DFT-r2SCAN predicts that trigonal ScCuBeP2 [P3m1] has a volume of 14.9 Å³/atom. DFT-r2SCAN predicts that CaCu2Al2 [I4/mmm] has a volume of 17.7 Å³/atom. DFT-r2SCAN predicts that CaHo3Ni4B16 [Pm] has a volume of 9.5 Å³/atom. DFT-r2SCAN gives cubic Ba2Ni [Pa-3] a volume of 38.4 Å³/atom.